First-principles data

[DFT (PBE)] tetragonal TiBrCl [No. 129] (remark: doubtful): electron band mass = 1.13 m_0
[r²SCAN+D3(BJ)] InGaSSe [R3m], sheet, 1 layer: electron band mass = 0.19 m_0
[DFT-LDA] monoclinic Ca4PAsI2 [No. 12] (remark: doubtful): electron band mass = 0.48 m_0
[PW91] orthorhombic PbGeO4 [No. 31] (remark: doubtful: the gap is so narrow that the bands may be inverted): electron band mass = 0.39 m_0
[DFT (PBEsol)] cubic ordered Cs0.75Rb0.25H [No. 221]: electron band mass = 0.47 m_0
[WC] rhombohedral CdMg3S3Se [No. 160]: electron band mass = 0.21 m_0
[DFT (PBE)] Mg3Cd5Zn2S6Se4 [P1]: electron band mass = 0.15 m_0
[DFT (PBEsol)] Sn2GeN4 [P21/m]: electron band mass = 0.13 m_0
[DFT (PBE)] 2H-molybdenum ditelluride, two-dimensional crystal, 1-layer slab: electron band mass = 0.53 m_0
[DFT (PBEsol)] orthorhombic potassium monofluorophosphate [No. 62]: electron band mass = 0.52 m_0
[DFT (PBE)] monoclinic Mg9Zn2CdO12 [No. 12]: electron band mass = 0.33 m_0
[PBEsol+D3(BJ)] monoclinic bismuth bromide [No. 12], two-dimensional crystal, 1-layer slab: electron band mass = 0.50 m_0